According to LAK on r²SCAN geometries, an In atom (bonded to 5 O and 1 H; to 6 O without the defect; 2.01 Å from the defect) at an O vacancy holding one H (charge -1; as H on metal; the missing O was bonded to 3 In; nearest metals In at 1.9 Å, In at 2.0 Å, In at 2.4 Å, In at 3.0 Å and Ga at 3.5 Å) in a-InGaZnO (In:Ga:Zn = 3:2:1) (remark: such values missed their lab check, which had only other elements; a learned potential made the glass; metals trap two of the electrons, and in HSE06 such forms are almost never as stable as charge +1) has a quadrupole coupling C_Q of ¹¹⁵In of 250 MHz.

At the PBEsol on rescaled r²SCAN geometries level, interstitial O in NbSi2 (P6222) (under 1 bar each of H2O and H2, if no compound forms) (remark: not checked against measurements) shows a log10 of the solubility in O atoms per host atom (100 °C) of -30.6, a log10 of the solubility in O atoms per host atom (400 °C) of -18.0 and a log10 of the solubility in O atoms per host atom (800 °C) of -11.9.

According to DD-PBE0 on HSE06 geometries, a defect pair of substitutional Mg on the Ga site and substitutional In on the Ga site in β-gallia (C2/m, No. 12) (charge +1, spin 1, on the Ga site with 6 O at a mean 2.00 Å and the Ga site with 6 O at a mean 2.00 Å, about C1 symmetry, nucleus: Ga with 6 O at 1.92 to 2.12 Å, 2.12 Å from the atom with the most spin) has a quadrupole coupling eQVzz/h of ⁶⁹Ga of 22.6 MHz and a net spin on the atom (in its Voronoi cell) of -0.006 electrons.

At the r2SCAN level, an O atom (bonded to 2 In and 1 Zn; to 3 In and 1 Zn without the defect; 1.62 Å from the defect) at an O vacancy holding two H (charge +2; as one H on metal and a hydroxyl; the missing O was bonded to 2 In and 2 Zn; nearest metals Zn at 1.9 Å, In at 2.1 Å, Zn at 2.6 Å, In at 3.0 Å and In at 3.6 Å) in non-crystalline In-Zn oxide of metal composition In:Zn = 1:1 (remark: such values missed their lab check; a learned potential made the glass) shows a quadrupole coupling C_Q of ¹⁷O of 2.97 MHz and a field-gradient asymmetry η of 0.60.

According to r²SCAN+rVV10, an individual V atom on an uncovered MgO(100) substrate (remark: this method missed its lab check on metal adatoms; functionals disagree on its spin) has an adsorption energy from the free atom (negative if bound) of -1.207 eV.

According to optB88-vdW//rev-vdW-DF2, Ir(CH3NC(CH3)NCH2)(CO)2 adsorbed on Ir(111) precovered with 6.2 CN per nm² (slab cell with a surface area of 1.61 nm²) (remark: the same calculation in rev-vdW-DF2 missed its lab check on clean surfaces; the layer rearranges into a higher form than its reference, and a lower one may exist; the search may have missed a lower arrangement of the layer) has a formation energy (against Ir(s), CH4(g), NH3(g), H2O(g) and H2(g)) of 5.85 eV.

According to HSE06-D3(BJ)//r²SCAN+rVV10, the etch step (*O)2SiF2 + NF3(g) → (*O)SiF3 + *ONF2 (NF3 breaking the Si-O back bond) on a-SiO2 with F at an areal density of 4.1 × 10¹⁴ cm⁻² (Si center, neighbors before reaction F (1.56 Å), F (1.58 Å), O (1.60 Å) and O (1.61 Å), scission of the 1.61 Å bond, 1.45 nm² cell) (remark: r2SCAN+rVV10 missed its lab check on barriers; a lower path may exist; its electronic state is in doubt; one patch of a glass that a learned potential made; one site of one small amorphous model; the surface is metastable, as it has a lower form) has an activation barrier (from the adsorbed state) of 2.56 eV, a transition-state energy (relative to the separated reactants) of 2.36 eV, a reverse barrier of 2.56 eV and an overall barrier (largest rise from any state to a later one) of 2.56 eV.

At the HSE06 on r²SCAN geometries level, an O atom (bonded to 3 In; 3.62 Å from the defect) at an O vacancy (charge +2; the missing O was bonded to 2 In and 1 Zn; nearest metals Zn at 1.5 Å, In at 2.1 Å, Zn at 2.7 Å, In at 2.9 Å and Zn at 3.1 Å) in non-crystalline In-Zn oxide of metal composition In:Zn = 2:1 (remark: such values missed their lab check; a learned potential made the glass) shows a quadrupole coupling C_Q of ¹⁷O of 5.83 MHz.

At the r2SCAN level, a single Cl-for-O substitution in an amorphous oxide with cation composition In:Ga:Zn = 4:2:3 (O site, originally CN = 3 with r(O–In) = 2.10, 2.11, 2.18 Å) (remark: a learned potential made the glass; not checked against measurements; one site in one model; may include the glass's own relaxation; includes a lasting rearrangement of the glass; in a larger cell the conduction band may take its electrons) shows a transition level below conduction band (+1/-1) of -1.11 eV.

According to HSE06 ΔSCF on r²SCAN+rVV10 geometries, a surface Ga atom (bonded to 3 O, and to N of the adsorbate; 0.9 Å below the adsorbate-free surface's top heavy atom) beside the adsorbed product of the step O-H* + O-W(NtBu)2(NMe2)* → (O)2W(NtBu)2* + HNMe2 (earlier: W(NtBu)2(NMe2)2 binds at O-H and loses NMe2 as HNMe2) on amorphous InGaZnO4 with a surface OH density of 6.9 nm⁻² (at a coverage of 0.86/nm²) (remark: its lab check passed, but had no case like this; one small patch, and a learned potential made the glass; the surface is metastable, as it has a lower form; its calibration, in a metal, may not carry over; the product may have lower forms) has a core-level Ga 2p3/2 binding energy (from the vacuum level of the adsorbate-free surface, calibrated to one measured line) of 1122.31 eV.

According to r²SCAN on rescaled PBEsol geometries, a substrate-free layer, 1.19 nm thick, parallel to the (0001) plane of cobalt metal (Co) (P6_3/mmc, No. 194) (6 layers of atoms, upper face decorated with ordered chlorine adatoms at an areal density of 9.6 nm⁻²) has a largest atomic magnetic moment of 1.89 μB, a lowest atomic magnetic moment (negative if opposed to the largest) of 0.06 μB and a net sum of the atomic magnetic moments (per 13-atom cell) of 22.04 μB.

At the r2SCAN level, a defect pair of substitutional Mg on the Si site and substitutional B on the Si site in 4H-carborundum (4H polytype, charge 0, C1 symmetry, local vibrational mode: the highest of 3, mostly of atoms other than the defect's B, in a phonon gap) (remark: the ground state's spin is unsure) shows a share of the mode's kinetic energy (on a C 1.76 Å from the defect's B) of 0.33, a share of the mode's kinetic energy (on a C 1.75 Å from the defect's B) of 0.23, a share of the mode's kinetic energy (on the defect's B) of 0.09 and a share of the mode's kinetic energy (on a C 1.79 Å from the defect's B) of 0.05.